First-principles data

When a surface Cu atom (bonded to H and 8 Cu; level with the adsorbate-free surface's top heavy atom; one of 4 alike) beside adsorbed atomic H on clean Cu(100) surface (coverage 0.99 per nm²) is calculated with RPBE ΔSCF on r2SCAN+rVV10 geometries, the core-level Cu 2p3/2 binding energy (from the Fermi level, calibrated to one measured line) is 932.61 eV and the core-level Cu 2p3/2 binding-energy shift (relative to the substrate's own line) is -0.20 eV.